Simulation summary

Zn on Hf's site near the interface of amorphous HfO2 on amorphous InGa3Zn2O8 (1.0 Å into the amorphous HfO2 from interface 1, at a site bonded to 5 O) was studied in HISS (remark: one site in one model; a metastable level in HSE06; not converged with the cell's size; the same calculation in HSE06 missed its lab check), where its trap energy E_T − E_V for the -1/-2 transition, with respect to the a-InGa3Zn2O8 valence band equals 1.87 eV.
Within HISS, interstitial Ga atom in the vicinity of the a-Al2O3/a-InGa3Zn2O8 interface (6.8 Å into the amorphous InGa3Zn2O8 from interface 1, bonded to 4 O at charge +3, bonded to 1 In + 3 O at charge +1) (remark: one site in one model; one charge is only metastable; includes a wider rearrangement of the stack; not converged with the cell's size; the same calculation in HSE06 missed its lab check) is found to have a trap energy E_T − E_V for the +3/+2 transition, with respect to the a-InGa3Zn2O8 valence band of 4.99 eV.